DFT results

r2SCAN run on WSTe, neutral S vacancy in a sheet, 36-atom cell finished: calculated largest eigenvalue gap in the neighborhood of the Fermi level = 0.911 eV, calculated HOMO-LUMO energy gap ΔE_HL = 0.911 eV
r2SCAN run on ZnN₄H₈Br₂ (space group C2/m) finished: calculated largest eigenvalue gap in the neighborhood of the Fermi level = 5.023 eV, calculated HOMO-LUMO energy gap ΔE_HL = 5.023 eV
rev-vdW-DF2 run on MoWSTe₃ (space group P3m1), point defect Ta_Mo, 1 in 4 finished: calculated largest eigenvalue gap in the neighborhood of the Fermi level = 0.208 eV
PBE0 run on AlInPSb (space group P3m1) finished: calculated largest eigenvalue gap in the neighborhood of the Fermi level = 1.654 eV, calculated HOMO-LUMO energy gap ΔE_HL = 1.654 eV
LDA run on Bi₂OS₂, point defect P_S (1-fold site) in a sheet, 12.5% P finished: calculated largest eigenvalue gap in the neighborhood of the Fermi level = 0.598 eV, calculated HOMO-LUMO energy gap ΔE_HL = 0.000 eV
HSE06 run on PtZrS₂Se₂, 2D sheet finished: calculated largest eigenvalue gap in the neighborhood of the Fermi level = 1.324 eV, calculated HOMO-LUMO energy gap ΔE_HL = 1.324 eV
LAK run on Mo₃WTe₈ (space group Pmm2) finished: calculated largest eigenvalue gap in the neighborhood of the Fermi level = 0.912 eV, calculated HOMO-LUMO energy gap ΔE_HL = 0.912 eV
HSEsol run on NiPtK₄H₄ (space group P4/mmm) finished: calculated largest eigenvalue gap in the neighborhood of the Fermi level = 0.620 eV, calculated HOMO-LUMO energy gap ΔE_HL = 0.620 eV